DFT results

Compound  Space group  Case  Method  Remark  ²⁹Si Fermi contact term [MHz]  Anisotropic ²⁹Si hyperfine constant b (A∥ = a + 2b) [MHz]
diamond cubic Si  Fd-3m  interstitial Hf, charge 0, spin 1, about C3v symmetry, nucleus: Si with 4 Si at 2.31 to 2.46 Å and 1 Hf at 2.52 Å, 2.52 Å from the atom with the most spin, mean of 3 alike  r²SCAN on HSE06 geometries  the ground state is unsure; sensitive to the k-mesh; the isotropic part lacks core polarization  -9.59  -1.34